First-principles data

With transition-state theory on optB88-vdW//r2SCAN+rVV10, we obtain for the reaction O-H* + MoCl5 → O-MoCl4* + HCl at a full inhibitor layer of (dimethylamino)trimethylsilane (bound by SiMe3(NMe2) + H* → SiC3H9* + C2H7N; 3.1 per nm²), less one molecule per cell, on hydroxylated monoclinic HfO2(-111) surface with 2.3 terminal and 2.3 bridging OH groups per nm² (lateral cell area 1.31 nm², under 10 Pa of gas) (remark: not checked against measurements; from a constrained structure, not a true saddle; the reference layer relaxed to a lower form; with estimated vibrations) an Arrhenius activation energy at 400 °C, relative to the adsorbed state of 0.51 eV, a log10(k/s⁻¹) from the adsorbed state at 400 °C of 11.1 and a log10 γ (γ = reaction probability per collision) at 400 °C of -0.6.